r²SCAN run on Ba2Rh2Zn (Immm, No. 71) finished: lightness in the CIE L*a*b* color space = 73, a* value = 4, CIE 1976 b* coordinate = -2, CIELAB chroma C* = 4
r²SCAN run on CoGeRuSc (F-43m, No. 216) finished: lightness in the CIE L*a*b* color space = 74, a* value = 5, CIE 1976 b* coordinate = -4, CIELAB chroma C* = 7
r²SCAN run on LaNiP2Pd (P4/nmm, No. 129) finished: lightness in the CIE L*a*b* color space = 72, a* value = 4, CIE 1976 b* coordinate = 2, CIELAB chroma C* = 5
r²SCAN run on Hf3AgC (Cmcm) finished: lightness in the CIE L*a*b* color space = 76, a* value = -1, CIE 1976 b* coordinate = 15, CIELAB chroma C* = 15
r²SCAN run on Ru5ScY4 (P4/mmm, No. 123) finished: lightness in the CIE L*a*b* color space = 71, a* value = -1, CIE 1976 b* coordinate = 9, CIELAB chroma C* = 9
r²SCAN run on Mg9Sr3Zn2 (Immm, No. 71) finished: lightness in the CIE L*a*b* color space = 88, a* value = 0.00, CIE 1976 b* coordinate = 3, CIELAB chroma C* = 3
r²SCAN run on Al7Ni16Zr6 (Fm-3m, No. 225) finished: lightness in the CIE L*a*b* color space = 81, a* value = 2, CIE 1976 b* coordinate = 2, CIELAB chroma C* = 3
r²SCAN run on AsNb3S3 (P63/m, No. 176) finished: lightness in the CIE L*a*b* color space = 71, a* value = -1, CIE 1976 b* coordinate = 4, CIELAB chroma C* = 4
r²SCAN run on Ru2ScSi2 (I4/mmm, No. 139) finished: lightness in the CIE L*a*b* color space = 74, a* value = -1, CIE 1976 b* coordinate = 7, CIELAB chroma C* = 7
r²SCAN run on AuLa5Sn2 (Pbam, No. 55) finished: lightness in the CIE L*a*b* color space = 76, a* value = 2, CIE 1976 b* coordinate = 4, CIELAB chroma C* = 4
r²SCAN run on Sc3TiNb3N8 (R-3m) finished: lightness in the CIE L*a*b* color space = 63, a* value = 2, CIE 1976 b* coordinate = -7, CIELAB chroma C* = 7
r²SCAN run on SrPdCuAl (R3m) finished: lightness in the CIE L*a*b* color space = 82, a* value = 5, CIE 1976 b* coordinate = 10, CIELAB chroma C* = 12
r²SCAN run on Ga4MgSc5 (P4/mmm, No. 123) finished: lightness in the CIE L*a*b* color space = 81, a* value = -1, CIE 1976 b* coordinate = 2, CIELAB chroma C* = 2
r²SCAN run on Ga9ScY2 (P4/mmm, No. 123) finished: lightness in the CIE L*a*b* color space = 88, a* value = -3, CIE 1976 b* coordinate = 1, CIELAB chroma C* = 3
r²SCAN run on FeGaIrMn (F-43m, No. 216) finished: lightness in the CIE L*a*b* color space = 76, a* value = 3, CIE 1976 b* coordinate = -3, CIELAB chroma C* = 4
r²SCAN run on B3C2La2 (Cmmm, No. 65) finished: lightness in the CIE L*a*b* color space = 68, a* value = 0.00, CIE 1976 b* coordinate = -3, CIELAB chroma C* = 3
r²SCAN run on NbSiV2 (Cmcm, No. 63) finished: lightness in the CIE L*a*b* color space = 78, a* value = 0.00, CIE 1976 b* coordinate = 2, CIELAB chroma C* = 2
r²SCAN run on AuLaPt2Si (P4/nmm, No. 129) finished: lightness in the CIE L*a*b* color space = 68, a* value = 6, CIE 1976 b* coordinate = -4, CIELAB chroma C* = 7
r²SCAN run on Co4CuS8 (F-43m, No. 216) finished: lightness in the CIE L*a*b* color space = 70, a* value = -4, CIE 1976 b* coordinate = -5, CIELAB chroma C* = 6
r²SCAN run on Mg2Pd4Sr3 (C2/m, No. 12) finished: lightness in the CIE L*a*b* color space = 76, a* value = 3, CIE 1976 b* coordinate = 7, CIELAB chroma C* = 8
r²SCAN run on Al2Ga8Zn (C2/m, No. 12) finished: lightness in the CIE L*a*b* color space = 95, a* value = 0.00, CIE 1976 b* coordinate = 0.00, CIELAB chroma C* = 0.00
r²SCAN run on AgFe4Pt5 (P4/mmm, No. 123) finished: lightness in the CIE L*a*b* color space = 82, a* value = -2, CIE 1976 b* coordinate = 1, CIELAB chroma C* = 2
r²SCAN run on Ga2ZnZr2 (Fdd2, No. 43) finished: lightness in the CIE L*a*b* color space = 74, a* value = 1, CIE 1976 b* coordinate = 2, CIELAB chroma C* = 3
r²SCAN run on Y6BiAs2P3 (C2/m) finished: lightness in the CIE L*a*b* color space = 66, a* value = 1, CIE 1976 b* coordinate = 1, CIELAB chroma C* = 1
r²SCAN run on Al3Cu3HfZr2 (Amm2, No. 38) finished: lightness in the CIE L*a*b* color space = 79, a* value = -2, CIE 1976 b* coordinate = 1, CIELAB chroma C* = 2
r²SCAN+rVV10 run on AmBr6Cs2Cu (Fm-3m, No. 225) finished: lightness in the CIE L*a*b* color space = 38, a* value = -2, CIE 1976 b* coordinate = -3, CIELAB chroma C* = 4
r²SCAN run on C4PTi6 (Cmcm, No. 63) finished: lightness in the CIE L*a*b* color space = 74, a* value = 1, CIE 1976 b* coordinate = 0.00, CIELAB chroma C* = 1
r²SCAN run on Cu2Sc (I4/mmm, No. 139) finished: lightness in the CIE L*a*b* color space = 72, a* value = 2, CIE 1976 b* coordinate = -7, CIELAB chroma C* = 7
r²SCAN run on Zr6C5 (C2/c) finished: lightness in the CIE L*a*b* color space = 72, a* value = -1, CIE 1976 b* coordinate = 0.00, CIELAB chroma C* = 1
r²SCAN run on Si4W3Y2 (P21/c, No. 14) finished: lightness in the CIE L*a*b* color space = 74, a* value = 2, CIE 1976 b* coordinate = 1, CIELAB chroma C* = 2
r²SCAN run on AgAuLaSr (Amm2, No. 38) finished: lightness in the CIE L*a*b* color space = 76, a* value = 7, CIE 1976 b* coordinate = 3, CIELAB chroma C* = 7
r²SCAN run on Ba2Ag3In4Ga (P-4m2) finished: lightness in the CIE L*a*b* color space = 81, a* value = 4, CIE 1976 b* coordinate = 10, CIELAB chroma C* = 11